Computed values

InGaZnO₄ (amorphous), O atom (bonded to 2 In and 2 Ga; 2.79 Å from the defect) at an O vacancy holding one H (charge -1; as H on metal; the missing O was bonded to 1 In, 1 Ga and 1 Zn; nearest metals Ga at 1.8 Å, Zn at 2.1 Å, In at 2.6 Å, Zn at 2.7 Å and Zn at 3.3 Å) by r²SCAN (remark: not checked against measurements; a learned potential made the glass; it may ionize in a larger cell; metals trap two of the electrons, and in HSE06 such forms are almost never as stable as charge +1; includes a lasting rearrangement of the glass; without the cell's charged background, about 0.2 eV higher per unit of positive charge; with the core hole its sign may differ) => initial-state O 1s binding-energy shift (relative to its element's mean in the defect-free film) -0.09 eV, initial-state O 1s binding-energy shift (relative to the same atom without the defect) 0.01 eV